Simulation summary

crystal, space group, method, remark, highest Γ-point phonon frequency [1/cm]
lanthanum copper telluride LaCuTe, "P4/nmm, tetragonal", PET-OMat-S (machine-learned potential), without LO-TO splitting, 142
CdInGaTe4, I-4, r²SCAN, without LO-TO splitting, 209